Simulation summary

Task: estimate the HSE result for a Ga monovacancy next to a S-for-As substitution in zinc-blende gallium(III) arsenide (in its lowest form at each charge) (remark: it may have changed its form).
Answer: transition level above the valence band top at -2% biaxial strain in the (001) plane in the most favourable orientation (-1/-2) 0.481 eV